{"compound": "Ag4I3Cl", "space_group": "Pm-3m", "method": "DFT-PBEsol", "calculated band-gap energy [eV]": 0.0}
{"compound": "LaZnGa2", "space_group": "No. 123", "method": "DFT-r2SCAN", "electronic density of states near the Fermi level (within about 0.2 eV) [states/eV per atom]": 0.410, "mean carrier speed at the Fermi energy [10⁵ m/s]": 6.487, "unscreened plasma energy averaged over polarisation directions [eV]": 4.836, "in-plane Drude plasma frequency [eV]": 4.876, "intraband plasma energy for polarisation parallel to the c axis [eV]": 4.754, "orientationally averaged ρλ figure of merit [10⁻¹⁶ Ω m²]": 15.49}
{"compound": "Ca2SnGeCl8", "space_group": "P-1", "method": "HSE06+BSE", "ground-state direct-exciton binding energy [eV]": 0.674, "BSE refractive index at 589 nm": 2.181}
{"compound": "ordered Mg0.5Cd0.25Zn0.25Te", "space_group": "No. 115", "system": "at 6 GPa", "method": "DFT-r2SCAN", "volume strain εV [%]": -10.86}
{"compound": "V6WO12", "space_group": "No. 148", "system": "on the lattice of In6WO12", "method": "DFT-PBEsol", "remark": "doubtful: this method may have relaxed the cell to another structure than the given one", "frequency of the lowest Γ-point optical mode (negative values denote imaginary frequencies) [cm^-1]": -102.3}
{"compound": "AgIn2Sn", "space_group": "No. 8", "method": "HISS", "calculated band-gap energy [eV]": 0.0}
{"compound": "ZrNb2MoS8", "space_group": "No. 156", "method": "vdW-DF-cx", "electronic density of states near the Fermi level (within about 0.4 eV) [states/eV per atom]": 0.460, "max. atomic spin moment ms [μ_B]": 0.001}
{"compound": "Zn2Si", "space_group": "Fm-3m", "system": "-1% biaxial strain in the (001) plane", "method": "DFT-r2SCAN", "electronic density of states near the Fermi level (within about 0.2 eV) [states/eV per atom]": 0.191, "mean carrier speed at the Fermi energy [10⁵ m/s]": 10.12, "E_strained − E_unstrained [meV per atom]": 0.630, "average in-plane normal stress (+ tensile, − compressive) [GPa]": -0.812}